## m-ZrO$_{2}$ (P21/c) with Ce on 12.5% of cation sites, dopants filling adjacent cation planes in turn normal to the polar-phase b axis, σ = 0, Zr$_{28}$Ce$_{4}$O$_{64}$ supercell
r2SCAN+rVV10 results
effective coordination number (ECN) of Ce: 6.7
mean bond length at Ce sites: 2.263 Å
effective coordination number (ECN) of Zr: 6.7
mean bond length at Zr sites: 2.148 Å
effective coordination number (ECN) of O: 3.4
mean bond length at O sites: 2.160 Å

## polar orthorhombic (Pca21) HfO2 with Ce on 12.5% of the cation sites, with the dopants clustered on neighbouring sites, stress-free, Hf28Ce4O64 cell
r2SCAN+rVV10 results
effective coordination number (ECN) of Ce: 6.8
mean bond length at Ce sites: 2.265 Å
effective coordination number (ECN) of Hf: 6.8
mean bond length at Hf sites: 2.136 Å
effective coordination number (ECN) of O: 3.4
mean bond length at O sites: 2.147 Å